## trigonal B4 C3 Sc1 Zr4 (P3m1)
r²SCAN results
ρ_calc: 5.80 g/cc
energy relative to competing phases: 63 meV/atom
E_coh: 7.13 eV/atom
total density of states (TDOS) at EF: 0.23 per eV per atom

## rhombohedral C8 Mg1 Si8 (R-3m)
r²SCAN results
energy relative to competing phases: 30 meV/atom